substrate-free Hf0.5Zr0.5O2 film 6 cation layers thick, cut parallel to the (-101) plane of the monoclinic P21/c crystal, Hf and Zr ordered on alternating planes, unpassivated; r2SCAN+rVV10 (remark: not checked against measurements); d_1,2 (cation layers numbered from the surface, mean of both surfaces) 1.732 Å; d_2,3 (cation layers numbered from the surface, mean of both surfaces) 1.812 Å; d_3,4 (cation layers numbered from the surface, mean of both surfaces) 2.048 Å
vacuum-separated ZrO2 (001) slab containing 8 cation planes and constructed from the non-centrosymmetric orthorhombic structure (space group Pca2_1), c is the polar axis, no adsorbates, in-plane lattice allowed to relax, areas and surface polarity labels refer to the as-cut slab; r2SCAN+rVV10 (remark: not checked against measurements; the film left that phase as it relaxed, and what it became depends on the search); d_1,2 (cation layers numbered from the P+ surface) 2.629 Å; d_2,3 (cation layers numbered from the P+ surface) 2.710 Å; d_3,4 (cation layers numbered from the P+ surface) 2.641 Å; d_4,5 (cation layers numbered from the P+ surface) 2.695 Å; d_5,6 (cation layers numbered from the P+ surface) 2.640 Å; d_6,7 (cation layers numbered from the P+ surface) 2.710 Å
vacuum-separated HfO2 (111) slab containing 5 cation planes and constructed from the non-centrosymmetric orthorhombic structure (space group Pca2_1), 1 by 2 cell, polar axis c, positive face gains 3 F⁻ and negative face has as many O swapped out for F per 90 Å² cell; r2SCAN+rVV10 (remark: not checked against measurements); d_1,2 (cation layers numbered from the P+ surface) 2.906 Å; d_2,3 (cation layers numbered from the P+ surface) 2.908 Å; d_3,4 (cation layers numbered from the P+ surface) 2.931 Å; d_4,5 (cation layers numbered from the P+ surface) 2.929 Å